Computed values

formula & system & functional & remark & result \\
\hline
Me-amd adsorbed on Ni-terminated δ-Ni2Si(100) (axes b < a < c) & Me-amd: N,N'-dimethylacetamidinate & rev-vdW-DF2 & - & minimum bond length from adsorbed-species nitrogen to surface nickel 1.89 angstrom; minimum bond length from adsorbed-species nitrogen to surface silicon 1.86 angstrom; longest C-N bond length in the adsorbate 1.46 angstrom; intra-adsorbate C–C bond length 1.51 angstrom \\
isolated slab of 14 cation layers cleaved from bulk α-Ga$_{2}$O$_{3}$ (corundum, R-3c) along the (01-12) plane & indexed on a 5.0 × 5.0 × 13.4 Å cell, bare & r2SCAN+rVV10 & not checked against measurements & layer-resolved ECoN averaged over both slab faces, cation layer 7 from the surface 5.7 \\
pristine (10-10) facet of β-phase Si$_{3}$N$_{4}$ & Cl atom (in Cl2Hf; bonded to Hf) of reacted HfCl4 (split into Cl2Hf (on N and Si) and 2 × Cl (on Si)), coverage 0.76 per nm² & r2SCAN ΔSCF on r2SCAN+rVV10 geometries & its lab check passed, but had no case like this; other products may be lower & binding energy E$_{b}$ of the chlorine 2p3/2 level with respect to the vacuum level of the surface without adsorbates (calibrated to one measured line) 205.09 eV \\
gas-phase dissociation Re(NMe2) → Re + NMe2 & - & PBE0-D3(BJ)//ωB97X-D3(BJ) & not checked against measurements & energy required to break the bond at T = 0 K 2.30 eV \\